{"formula": "YPdGa2", "sg": "Cmcm", "xc": "r²SCAN", "rms displacement of Ga along the a axis at 298 K [angstrom]": 0.089, "rms displacement u_rms of Ga along [010] at T = 298 K [angstrom]": 0.093, "rms displacement of Ga along c at 298 K [angstrom]": 0.077}
{"formula": "ordered MgHf0.5Ti0.5N2", "sg": "P2/m", "case": "conduction-band electrons", "xc": "r²SCAN with spin–orbit coupling", "remark": "The undoped crystal's own electrons and holes change the coefficient by 10 μV/K or more up to 10¹⁸ per cm³ at 900 K, and the second set's often at heavier doping and lower temperature too. Those values hang on the gap, and on giving electrons and holes the same relaxation time. r2SCAN usually makes a gap too narrow. HSE06 gives these bands a gap of 1.54 eV", "S (600 K, doping 1e+18 cm⁻³) [uV/K]": -594, "S (600 K, doping 1e+19 cm⁻³) [uV/K]": -397, "S (600 K, doping 1e+20 cm⁻³) [uV/K]": -215, "S (600 K, doping 1e+21 cm⁻³) [uV/K]": -81}